Simulation summary

Calculations on the NiCu (001) surface in C2/m, #12 (3.8 Å film) with GGA-PBEsol yield a mean distance to the nearest neighbour of 2.421 Å, a distance between the film's outermost nuclei of 2.215 Å and a shortest distance between two atoms of 2.398 Å.
With r²SCAN, we obtain for the (101) surface of WPd5Cu4 in P4/mmm (11.0 Å film) a mean distance to the nearest neighbour of 2.555 Å, a distance between the film's outermost nuclei of 10.42 Å and a shortest distance between two atoms of 2.454 Å.
With HSE06, we obtain for the (11-20) surface of Cd2Zn2Se3Te in R3m (10.5 Å film) a mean distance to the nearest neighbour of 2.528 Å, a distance between the film's outermost nuclei of 9.076 Å and a shortest distance between two atoms of 2.396 Å.
Calculations on the Sr₅CaO₆ (010) surface in C2/m, #12 (10.8 Å film) with HSE06 yield a mean distance to the nearest neighbour of 2.392 Å, a distance between the film's outermost nuclei of 8.839 Å and a shortest distance between two atoms of 2.268 Å.
With r²SCAN, we obtain for the V₇Co (100) surface in I4/mmm, #139 (4.1 Å film) a mean distance to the nearest neighbour of 2.352 Å, a distance between the film's outermost nuclei of 2.332 Å and a shortest distance between two atoms of 2.299 Å.
Calculations on the Pb₂SnSSe₂ (100) surface in Imm2, #44 (8.5 Å film) with HSE06 yield a mean distance to the nearest neighbour of 2.734 Å, a distance between the film's outermost nuclei of 6.608 Å and a shortest distance between two atoms of 2.598 Å.
With r²SCAN, we obtain for the NiPbF₆ (10-10) surface in R-3, #148 (4.5 Å film) a mean distance to the nearest neighbour of 1.989 Å, a distance between the film's outermost nuclei of 4.426 Å and a shortest distance between two atoms of 1.912 Å.
With r²SCAN, we obtain for the (010) surface of TiWB2 in Pmc21 (4.5 Å film) a mean distance to the nearest neighbour of 2.004 Å, a distance between the film's outermost nuclei of 3.030 Å and a shortest distance between two atoms of 1.788 Å.
Calculations on the Pb₈Te (001) surface in I4/mmm, #139 (7.5 Å film) with r²SCAN yield a mean distance to the nearest neighbour of 3.227 Å, a distance between the film's outermost nuclei of 7.302 Å and a shortest distance between two atoms of 3.144 Å.
With r²SCAN, we obtain for the TaSi₂C₃ (110) surface in Cmc2₁, #36 (9.8 Å film) a mean distance to the nearest neighbour of 1.876 Å, a distance between the film's outermost nuclei of 8.307 Å and a shortest distance between two atoms of 1.790 Å.
Calculations on a sheet of LaAt3 in Cmcm (1 layer) with r2SCAN+D3(BJ) yield a mean distance to the nearest neighbour of 3.344 Å, a height between the outermost atoms of 5.075 Å, a lattice constant a of 4.486 Å and a lattice constant b of 10.43 Å.
With r2SCAN+D3(BJ), we obtain for an ultrathin sheet of Zr₂PS₂ in R-3m, #166 (2 layers) a mean distance to the nearest neighbour of 2.578 Å, a height between the outermost atoms of 14.93 Å and a mean spacing of the layers of 8.921 Å.
With HSE06, we obtain for the Ag₂SeO₄ (001) surface in Fddd, #70 (15.7 Å film) a mean distance to the nearest neighbour of 1.851 Å, a distance between the film's outermost nuclei of 14.65 Å and a shortest distance between two atoms of 1.643 Å.
With HSE06, we obtain for the ZrS₂ (100) surface in P2₁/m, #11 (4.8 Å film) a mean distance to the nearest neighbour of 2.523 Å, a distance between the film's outermost nuclei of 2.727 Å and a shortest distance between two atoms of 2.523 Å.
With r²SCAN, we obtain for the Sc₅TiIn₆ (001) surface in Immm, #71 (13.3 Å film) a mean distance to the nearest neighbour of 3.081 Å, a distance between the film's outermost nuclei of 11.28 Å and a shortest distance between two atoms of 3.021 Å.
Calculations on a sheet of In2TeS in R3m (1 layer) with HSE06+D3 yield a mean distance to the nearest neighbour of 2.685 Å, a height between the outermost atoms of 5.288 Å and a lattice constant a of 4.103 Å.